Calculated properties

TiN(001)/a-Al2O3/TiN(001) MIM structure, Al atom (bonded to 3 O at 1.84 to 1.87 Å; 1.6 Å from the defect's centre; 3.6 Å into the amorphous Al2O3 from the electrode's outer plane) at an O vacancy (2.2 Å into the amorphous Al2O3 from the electrode's outer plane) in a stack by LAK ΔSCF on r2SCAN geometries (remark: atoms' shifts narrowly missed their lab check; one small model of the interface; the stack has a lower, rebuilt form; the shift's zero is unsure by a few tenths of an eV; the frozen core made Al's shifts 12% off in test molecules) → Al 2p BE shift (reference: mean peak position in defect-free amorphous Al2O3, 3–5.5 Å from the metal) -0.76 eV
hafnium silicate (space group I41/amd), Al atom occupying a Si lattice site neighboring an Al atom occupying a Si lattice site (AlSi–AlSi), charge 0, atom: Al with 4 O at 1.70 to 1.86 Å, part of the defect by HSE06 ΔSCF on r2SCAN geometries (remark: such values missed their lab check, which had only other elements) → Al 2p XPS chemical shift vs. Al on the Si site (q = -1) 1.07 eV
a-Al2O3 on a-In3GaZn2O8, Al atom (bonded to 3 O at 1.81 to 1.84 Å and 1 Al at 2.77 Å; 1.5 Å from the defect's centre; 2.0 Å into the amorphous Al2O3 from the interface) at an O vacancy (charge 0; 2.1 Å into the amorphous Al2O3 from the interface) in a stack by r2SCAN ΔSCF on HSE06 geometries (remark: atoms' shifts narrowly missed their lab check; one small model of the interface; the frozen core made Al's shifts 12% off in test molecules) → ΔEB(Al 2p) relative to the same atom in the defect-free system -0.41 eV
amorphous Al2O3 MIM capacitor with Mo(110) electrodes, Al atom (bonded to 4 O at 1.83 to 2.01 Å and 2 Mo at 2.80 to 3.14 Å; 2.4 Å into the amorphous Al2O3 from the electrode's outer plane) in a stack by r2SCAN ΔSCF (remark: atoms' shifts narrowly missed their lab check; one small model of the interface; the stack has a lower, rebuilt form; the shift's zero is unsure by a few tenths of an eV; the frozen core made Al's shifts 12% off in test molecules) → core-level shift (CLS) of Al 2p from its mean binding energy in amorphous Al2O3 between 3 and 5.5 Å from the metal -1.12 eV
a-ZrO2 on a-Al2O3, Al atom (bonded to 4 O at 1.75 to 1.77 Å; 2.2 Å from the defect's centre; 3.2 Å into the amorphous Al2O3 from the interface) at an O vacancy (charge +2; 1.1 Å into the amorphous Al2O3 from the interface) in a stack by r2SCAN ΔSCF on HSE06 geometries (remark: atoms' shifts narrowly missed their lab check; one small model of the interface; the frozen core made Al's shifts 12% off in test molecules) → ΔEB(Al 2p) relative to the same atom in the defect-free system 0.87 eV
Al2O3 on (0001)-oriented SiC (4H polytype), Al atom (bonded to 1 H at 1.52 Å and 3 O at 1.74 to 1.80 Å; bonded to the added H; 2.4 Å into the amorphous Al2O3 from the interface at the Si face (0001) of 4H-SiC) at interstitial H (charge -1; 2.9 Å into the amorphous Al2O3 from the interface at the Si face (0001) of 4H-SiC) in a stack by PBEsol ΔSCF on HSE06 geometries (remark: atoms' shifts narrowly missed their lab check; one small model of the interface; includes a wider rearrangement of the stack; the frozen core made Al's shifts 12% off in test molecules) → core-level shift (CLS) of Al 2p from its mean binding energy inside the pristine (defect-free) amorphous Al2O3 -1.08 eV, initial-state term of the Al 2p XPS chemical shift, measured from the mean peak position within the amorphous Al2O3 layer of the model without the defect -0.87 eV, total minus initial-state Al 2p BE shift, both measured from the mean line inside the amorphous Al2O3 with the defect absent -0.21 eV
Al2O3 film on a cation-terminated (001) In0.5Ga0.5As substrate, Al atom (bonded to 4 O at 1.75 to 1.80 Å; 2.0 Å from the defect's centre; 3.4 Å into the amorphous Al2O3 from the interface) at an O vacancy (charge +2; 1.7 Å into the amorphous Al2O3 from the interface) in a stack by r2SCAN ΔSCF on HSE06 geometries (remark: atoms' shifts narrowly missed their lab check; one small model of the interface; the alloy is an ordered stand-in; the frozen core made Al's shifts 12% off in test molecules) → ΔEB(Al 2p) relative to the same atom in the defect-free system 1.47 eV
zinc-blende aluminum arsenide, O atom occupying an As lattice site neighboring an Al vacancy defect (OAs–VAl), charge -2, atom: Al with 1 O at 1.91 Å and 3 As at 2.48 to 2.52 Å, 1.9 Å from the defect by HSE06 ΔSCF on r2SCAN geometries (remark: such values missed their lab check, which had only other elements; one k-point can split like atoms by about 0.3 eV) → Al 2p binding energy shift with respect to the pristine bulk 0.49 eV
a-Al2O3 on a-InGa3Zn2O8, Al atom (bonded to 4 O at 1.73 to 1.80 Å; 3.3 Å from the defect's centre; 2.2 Å into the amorphous Al2O3 from the interface) at an O vacancy (charge 0; 1.2 Å into the amorphous Al2O3 from the interface) in a stack by PBEsol ΔSCF on HSE06 geometries (remark: atoms' shifts narrowly missed their lab check; one small model of the interface; includes a wider rearrangement of the stack; atoms move off their sites; the frozen core made Al's shifts 12% off in test molecules) → ΔEB(Al 2p) relative to the same atom in the defect-free system 0.46 eV, initial-state term of ΔEB(Al 2p) relative to the same atom in the defect-free model 0.53 eV, final-state term of ΔEB(Al 2p) relative to the same atom in the defect-free model -0.07 eV
α-alumina, Y atom occupying an Al lattice site neighboring an O vacancy defect (YAl–VO), charge 0, atom: Al with 5 O at 1.84 to 2.01 Å, 1.9 Å from the defect by r2SCAN ΔSCF (remark: such values missed their lab check, which had only other elements) → Al 2p binding energy shift with respect to the pristine bulk -0.89 eV, Al 2p BE shift due to initial-state effects, relative to the perfect lattice -0.25 eV, final-state contribution to the Al 2p core-level shift relative to the perfect crystal -0.64 eV
Al0.25Ga0.75N/GaN(0001) with the Al0.25Ga0.75N coherently strained to the substrate, Al atom (bonded to 3 N at 1.85 Å; 2.1 Å from the defect's centre; 1.4 Å into the Al0.25Ga0.75N from the interface at the Ga face (0001) of GaN) at an N vacancy (charge +1; 3.5 Å into the Al0.25Ga0.75N from the interface at the Ga face (0001) of GaN) in a stack by HSE06 ΔSCF (remark: atoms' shifts narrowly missed their lab check; one small model of the interface; the alloy is an ordered stand-in; the frozen core made Al's shifts 12% off in test molecules) → ΔEB(Al 2p) relative to the same atom in the defect-free system 0.87 eV
Al2O3 on Al0.25Ga0.75N(0001), Al atom (bonded to 3 N at 1.87 to 1.88 Å and 1 S at 2.25 Å; bonded to the added S; 1.7 Å into the Al0.25Ga0.75N from the interface at the N face (000-1) of Al0.25Ga0.75N) at an N dangling bond (backed by three Al) with S in place of the N (charge 0; 0.7 Å into the Al0.25Ga0.75N from the interface at the N face (000-1) of Al0.25Ga0.75N) in a stack by HSE06 ΔSCF (remark: atoms' shifts narrowly missed their lab check; one small model of the interface; the glass has partly ordered; the frozen core made Al's shifts 12% off in test molecules) → ΔEB(Al 2p) relative to the same atom in the defect-free system -0.02 eV
wurtzite aluminum nitride, Zr atom occupying an Al lattice site neighboring a N vacancy defect (ZrAl–VN), charge -2, atom: Al with 3 N at 1.97 to 1.98 Å, 1.8 Å from the defect by PBEsol ΔSCF on r2SCAN geometries (remark: such values missed their lab check, which had only other elements) → Al 2p binding energy shift with respect to the pristine bulk -1.90 eV
Ti3AlC(001)/a-HfO2/Ti3AlC(001) MIM structure, Al atom (bonded to 1 N at 1.84 Å and 7 Ti at 2.79 to 3.17 Å; bonded to the added N; in the electrode's outer plane) at N on O's site (1.6 Å into the amorphous HfO2 from the electrode's outer plane) in a stack by r2SCAN ΔSCF (remark: atoms' shifts narrowly missed their lab check; one small model of the interface; the stack's own moments are left out; the frozen core made Al's shifts 12% off in test molecules) → Al 2p core-electron binding energy (CEBE) minus its mean inside the electrode without the defect 0.30 eV
antiferrodistortive strontium titanate, Al atom occupying a Ti lattice site neighboring interstitial H (Al_Ti–H_i), charge 0, atom: Al with 6 O at 1.86 to 1.95 Å, part of the defect by r2SCAN ΔSCF (remark: such values missed their lab check, which had only other elements) → Al 2p XPS chemical shift vs. Al on the Ti site (q = -1) 0.08 eV, initial-state contribution to the Al 2p core-level shift relative to substitutional Al on the Ti site in charge state -1 0.05 eV, final-state contribution to the Al 2p core-level shift relative to Al on the Ti site in charge state -1 0.03 eV
TaN(001)/a-Al2O3/TaN(001) stack with 4.8 extra O atoms per nm², Al atom (bonded to 5 O at 1.75 to 1.99 Å; bonded to the added O; 3.8 Å into the amorphous Al2O3 from the electrode's outer plane) at interstitial O (2.0 Å into the amorphous Al2O3 from the electrode's outer plane) in a stack by r2SCAN ΔSCF (remark: atoms' shifts narrowly missed their lab check; one small model of the interface; the stack has a lower, rebuilt form; includes a wider rearrangement of the stack; atoms move off their sites; the shift's zero is unsure by a few tenths of an eV; the frozen core made Al's shifts 12% off in test molecules) → Al 2p BE shift (reference: mean peak position in defect-free amorphous Al2O3, 3–5.5 Å from the metal) -0.77 eV
wurtzite GaN (space group P63mc), Al on Ga's site next to Si on Ga's site, charge +1, atom: Al with 4 N at 1.88 to 1.95 Å, part of the defect by PBEsol ΔSCF on r2SCAN geometries (remark: such values missed their lab check, which had only other elements) → Al 2p XPS chemical shift vs. Al on the Ga site (q = 0) 0.55 eV
Al2O3 layer on the (001) surface of silicon, Al atom (bonded to 4 O at 1.72 to 1.90 Å; 3.2 Å from the defect's centre; 5.9 Å into the amorphous Al2O3 from the other interface) at an O vacancy (charge +2; 6.7 Å into the amorphous Al2O3 from the interface) in a stack by r2SCAN ΔSCF on HSE06 geometries (remark: atoms' shifts narrowly missed their lab check; one small model of the interface; includes a wider rearrangement of the stack; atoms move off their sites; a final state kept from drawing electrons into an empty level; the frozen core made Al's shifts 12% off in test molecules) → ΔEB(Al 2p) relative to the same atom in the defect-free system 1.24 eV
HZO (space group Pc), Al atom occupying a Zr lattice site neighboring an Y atom occupying a Zr lattice site (AlZr–YZr), polar orthorhombic phase, Hf and Zr in alternate (001) planes, charge 0, atom: Al with 6 O at 1.84 to 2.17 Å, part of the defect by PBEsol ΔSCF on r2SCAN geometries (remark: such values missed their lab check, which had only other elements) → Al 2p XPS chemical shift vs. Al on the Hf site (q = -1) 0.26 eV